At the HSE level, vacant O site near the boundary between non-crystalline La2O3 and non-crystalline HfO2 (at a depth of 3.2 Å in amorphous HfO2 from interface 2, 3-fold coordinated by Hf) (remark: one site in one model; not converged with the cell's size; a lower structure may be missing; this method missed its lab check) shows an effective correlation energy U_eff at charge state +1 of -0.02 eV.

According to PBE0-D3(BJ) on r²SCAN+rVV10 geometries, the reaction Si-Si + CH3OH → Si-OCH3 + H-Si of one molecule with one Si-Si bond in hydrogenated amorphous silicon (a-Si:H) containing 10% hydrogen (H12Si108 supercell) (one Si–Si bond (2.47 Å) chosen for a low-lying TS, with 4 Si around the attacked atom and 4 Si around the leaving atom, whose other bonds lie at 102°, 104° and 135° to it) (remark: a learned potential made the glass) has a theoretical band gap at Γ of the host cell before the molecule is added of 2.23 eV, a theoretical Γ–Γ gap of the periodic cell at the reactant-complex geometry of 2.12 eV and a theoretical HOMO–LUMO gap of the product cell at Γ of 2.25 eV.

According to PBEsol on HSE06 geometries, Zr at the La position adjacent to a H interstitial (Zr(La)–H(i)) in A-La2O3 (charge +1, spin 1/2, about C1 symmetry, nucleus: O with 1 H at 1.02 Å and 5 La at 2.47 to 2.94 Å, 1.02 Å from the atom with the most spin) (remark: this charge is never the stable one) has an isotropic part of the ¹⁷O hyperfine tensor of -107 MHz, a ¹⁷O anisotropic HFCC A_aniso (A∥ = A_iso + 2A_aniso) of -14.7 MHz, a ¹⁷O nuclear quadrupole coupling e²Qq/h of -5.67 MHz and an integrated spin magnetization in the atom's Voronoi volume of 0.091 electrons.

At the r²SCAN+rVV10 level, a bilayer of BiTeBr (Br-Bi-Te from the bottom) on BiTeBr (Te-Bi-Br from the bottom) sliding from AbC AcB to AbC BaC stacking (sites labeled bottom to top, uppercase for anions and lowercase for cations) (remark: not checked against measurements) shows an E_DW (shear wall, FK model) of 0.496 eV/nm, a tensile domain wall energy (Frenkel-Kontorova model) of 0.818 eV/nm and a width of a tensile domain wall in the Frenkel–Kontorova model of 5.09 nm.

According to dielectric-dependent range-separated hybrid r²SCAN, Mn on B's site in free-standing monolayer h-BN (remark: the conduction band edge is a weakly bound state; such values missed their lab check) has a (0/1+) thermodynamic transition level below the conduction band edge of 5.94 eV and a (1−/0) thermodynamic transition level below the conduction band edge of 3.20 eV.

According to HSE, Pb on Zr's site in monoclinic ZrO2 in P21/c (charge +1, spin 1/2, about C1 symmetry, nucleus: Zr with 7 O at 2.06 to 2.28 Å, 2.13 Å from the atom with the most spin) (remark: the isotropic part is numerically unsure by about 3 MHz; the isotropic part lacks core polarization) has a zirconium-91 principal hyperfine coupling (smallest in magnitude) of 8.25 MHz, an intermediate-magnitude principal value of the ⁹¹Zr hyperfine tensor of 8.76 MHz and an A(⁹¹Zr) principal value (largest in magnitude) of 9.81 MHz.

At the r²SCAN level, single-layer In2O3 with an α-In2Se3-type structure (relaxed from a polar starting structure with the fourfold-coordinated metal at the bottom and the sixfold-coordinated one on top) (remark: not checked against measurements; another form is lower than the polar one) shows a VB edge position relative to E_vac on the upper side of -8.241 eV and an E_CBM − E_vac (top side) of -7.593 eV.

According to HISS, interstitial H near the interface of HfO2/SiO2 on Si(001) (1.4 Å into the amorphous SiO2 from interface 1, the upper (001) face of Si against SiO2, bonded to 2 Si at charge +1, bonded to 1 Si at charge -1) (remark: one site in one model; its rebonding leaves an atom further out short of a bond; its depth differs with its charge; the same calculation in HSE06 missed its lab check) has an effective correlation energy U_eff at charge state 0 of 0.39 eV.

At the r²SCAN+rVV10 level, one H atom on free-standing monolayer h-BN with a single B vacancy whose 3 rim atoms are replaced by O (where it lands) (remark: within the noise) shows a highest harmonic vibrational frequency of the guest (sheet fixed) of 150 cm-1, a harmonic wavenumber of the guest with the sheet held still (2nd highest mode, negative if imaginary) of -79 cm-1 and a 3rd highest harmonic frequency of the guest with the sheet frozen, imaginary given as negative of -152 cm-1.

According to GGA-PBEsol, O diffusion along the coincidence interface of Ir(111) with N-terminated WC-type TaN(0001) (matched at 16:13 surface cells, rotated by 13.9°, TaN strained by 2.7% and 2.7%) (remark: the same calculation in r2SCAN missed its lab check; an idealized interface; metastable, as the host can rebuild around the defect; some host atoms leave their sites in the lowest form) has an E_segr vs the solute in its ground-state site in bulk Ir (<0 = bound) of -2.47 eV.

According to RPBE on r²SCAN geometries, Mg at the Ti position (MgTi) in TiSi in No. 62 (rich limits from the elemental reference phases or the onset of spontaneous vacancy formation, neglecting secondary compound phases) (remark: not checked against measurements) has a dissolution energy of Mg from bulk Mg (Ti-rich) of 2.26 eV and a dissolution energy of Mg from bulk Mg (Si-rich) of 0.78 eV.

At the r²SCAN ΔSCF on r²SCAN+rVV10 geometries level, an O atom (in C6H19N3OTa; bonded to H and Ta; accepting an H bond from O, donating an H bond to O) of the adsorbed product of the step O-Ta(NMe2)4* + H2O → O-Ta(NMe2)3(OH)* + HNMe2 (earlier: Ta(NMe2)5 binds at O-H and loses NMe2 as HNMe2) on amorphous Ta2O5 bearing 4.7 OH groups per square nanometer (surface concentration Γ = 0.79 nm⁻²) (remark: not checked against measurements; one small patch, and a learned potential made the glass; the surface is metastable, as it has a lower form; the product may have lower forms) shows a ΔBE(O 1s) vs. gas-phase H2O (reference O bonded to 2 H) of -3.92 eV, an initial-state O 1s chemical shift referenced to O bonded to 2 H atoms in the free H2O molecule of -0.48 eV and an O 1s core-level shift minus its initial-state part, relative to O bonded to 2 H in gas-phase H2O of -3.44 eV.

According to r²SCAN, Ta-doped Zn2SnO4 (P4122), 12.5% Ta_Sn, 1.5×10²¹ cm⁻³ (periodic neutral impurities, r2SCAN lattice of the undoped host, spin-orbit coupling neglected) (remark: the same calculation in HSE06 missed its lab check) has a Fermi energy E_F above the valence-band maximum (VBM) of 3.446 eV, an upward shift of the absorption onset energy of 1.435 eV, an optical effective mass of the conduction electrons of 0.517 m_e and a Drude plasma frequency of 2.03 eV.

According to r²SCAN+rVV10, the band of the skeletal bend at N bonded to two C, Ir and Ti (mixed with the skeletal bend at Ti bonded to three Ir and three N; the lower in wavenumber of 2 such; 2 modes per cell) at the reacting site after the step Ti(NMe2)4 → Ti(NMe2)3* + NMe2* on bare iridium (111) substrate (slab model with a cell area of 1.0 nm²) (remark: such values missed their lab check in r2SCAN+rVV10; the product may have lower forms) has a harmonic freq. (intensity-weighted avg.) of 473 cm-1 and a harmonic frequency ω of the deuterated analog (D for H) of 411 cm-1.

According to r²SCAN+rVV10, a supported Sn_3 cluster on NH2- and NH-covered β-Si3N4(10-10) (4.5 and 4.5 per nm², respectively) (adsorbed without reacting with the surface) (remark: this method missed its lab check; may include a change of the surface itself) has an E(heaped or upright) − E(flat-lying) of 0.08 eV.

According to harmonic transition-state theory on rev-vdW-DF2, the decomposition of chemisorbed or physisorbed CH3C(C)CH2 to surface-bound CH3C(C)CH and H on Al/Ru-terminated RuAl(110) (remark: this method missed its lab check on barriers) has a decadic logarithm of the forward rate coefficient in s⁻¹ at 200 °C of 7.7, a decadic logarithm of the forward rate coefficient in s⁻¹ at 300 °C of 8.6, a decadic logarithm of the forward rate coefficient in s⁻¹ at 400 °C of 9.2 and a log10 of the backward rate constant in site⁻¹ s⁻¹ at 300 °C and unit coverages of 7.4.

At the r²SCAN on r²SCAN+rVV10 geometries level, a surface Sn atom (bonded to 5 O, and to Cl of the adsorbate; 1.3 Å below the adsorbate-free surface's top heavy atom) beside reacted SiMe3Cl (split into C3H9Si (on O) and Cl (on Sn)) on bare (110)-oriented surface of rutile-structured SnO2 (surface concentration Γ = 0.78 nm⁻²) (remark: other products may be lower) shows an initial-state Bader charge of Sn (no core hole) of 2.47 e.

According to r²SCAN, Zn-doped Si3Ge (P-4m2, 2.08% of Si sites substituted, 7.5×10²⁰ cm⁻³) (ordered alloy host, neutral dopants in a periodic supercell, site with 2 Si and 2 Ge neighbors, lattice fixed at undoped r2SCAN values, C_2v site, without spin-orbit coupling) (remark: the same calculation in HSE06 missed its lab check; another form is close in energy, and other methods may prefer it) has an optical m* (undoped host, RBA, same hole density p) of 0.373 m_e and an unscreened plasma frequency ħω_p (rigid-band model of the undoped host, same hole density) of 2.36 eV.

At the transition-state theory with Eckart tunneling on r²SCAN-D4//ωB97X-D3(BJ) level, the gas-phase reaction Si(CH3)3(NHSi(CH3)3) + SiCl(OSiH3)3 → SiCl(CH3)3 + Si(CH3)3(NHSi(OSiH3)3) (second reactant: a molecular model of a chloride; surface modeled: silica) (remark: not checked against measurements; part of the path wasn't followed, so the barrier may be higher) shows a log10 of the high-pressure-limit rate constant (cm³ molecule⁻¹ s⁻¹) at 100 °C of -30.9, a log10 of the high-pressure-limit rate constant (cm³ molecule⁻¹ s⁻¹) at 200 °C of -28.3, a log10 of the high-pressure-limit rate constant (cm³ molecule⁻¹ s⁻¹) at 300 °C of -26.6 and a log10 of the high-pressure-limit rate constant (cm³ molecule⁻¹ s⁻¹) at 400 °C of -25.3.

At the r²SCAN on r²SCAN+rVV10 geometries level, a Si atom (in C8H23OSb2Si2; bonded to 3 C and Sb; one of 2 alike) of the adsorbed product of the step O-Sb(OEt)2* + Sb(SiMe3)3 → O-Sb(OEt)(Sb(SiMe3)2)* + SiMe3(OEt) (earlier: Sb(OEt)3 binds at O-H and loses OEt as EtOH) on α-cristobalite SiO2(101) with 4.9 Q³ silanols/nm² (surface concentration Γ = 0.61 nm⁻²) (remark: the product may have lower forms) shows an initial-state Bader charge of Si (no core hole) of 2.25 e and an initial-state ΔBE(Si 2p3/2) range across like atoms (max − min) of 0.07 eV.

At the rev-vdW-DF2//r²SCAN+rVV10 level, the reaction Sb (adatom) + As (top layer) → Sb (top layer) + As (adatom) (incorporation of an adatom) on clean InAs(110) (1.57 nm² cell) (remark: not checked against measurements) shows an energy change on incorporation (negative if favorable) of 0.34 eV.

At the HSE06 on r²SCAN geometries level, a Ga atom (neighbours O at 1.87, 1.87, 1.89, 2.01 and 2.16 Å; nearest metal Zn at 2.83 Å; 2.48 Å from the defect) at an O vacancy (charge +2; the missing O was bonded to 2 Ga and 1 Zn; nearest metals Ga at 2.5 Å, Zn at 2.7 Å, Ga at 2.7 Å, Ga at 2.9 Å and Ga at 3.1 Å) in a-In–Ga–Zn–O with cation ratio In:Ga:Zn = 1:2:1 (remark: such values missed their lab check; a learned potential made the glass) shows a ⁷¹Ga QCC (C_Q) of 33.1 MHz and an asymmetry η_Q of the quadrupole coupling tensor of 0.70.

At the r²SCAN level, an O atom (bonded to 2 In and 1 Ga; to 2 In and 2 Ga without the defect; 3.47 Å from the defect) at interstitial H (charge +1; as a hydroxyl; nearest metals Ga at 2.4 Å, Ga at 2.5 Å, In at 2.6 Å, Ga at 2.9 Å and In at 3.3 Å) in amorphous In-Ga oxide (In:Ga = 1:2) (remark: such values missed their lab check; a learned potential made the glass; includes a lasting rearrangement of the glass) shows an electric quadrupole coupling constant C_Q of the O-17 nucleus of 4.96 MHz and an asymmetry η_Q of the quadrupole coupling tensor of 0.78.

At the HSE06 on r²SCAN geometries level, an In atom (bonded to 5 O; to 6 O without the defect; 2.62 Å from the defect) at an O vacancy holding one H (charge -1; as H on metal; the missing O was bonded to 3 In and 1 Ga; nearest metals Ga at 1.9 Å, In at 2.4 Å, In at 2.6 Å, In at 2.7 Å and In at 3.1 Å) in amorphous In-Ga-O with In:Ga = 1:1 (remark: such values missed their lab check, which had only other elements; a learned potential made the glass; it may ionize in a larger cell; metals trap two of the electrons, and in HSE06 such forms are almost never as stable as charge +1; includes a lasting rearrangement of the glass) shows a ¹¹⁵In quadrupolar coupling constant C_Q of 234 MHz.